DFT results

Formula  Symmetry  System  Method  Remark  Ideal strength with lateral strains fixed at zero (first peak in true stress) [GPa]  Engineering strain at the peak of the tensile stress–strain curve [%]
cobalt aluminide  Pm3̄m  one-dimensional strain normal to (111), laterally clamped  RPBE  not checked against measurements  29.2  27